Simulation summary

Task: estimate the DFT-r2SCAN result for NaLa$_{2}$TaO$_{6}$ (P2$_{1}$/c).
Answer: theoretical band gap 4.55 eV

Q: What does HSE06+D3 give for delafossite AgTaN2 (R-3m)?
A: The theoretical band gap is 1.78 eV.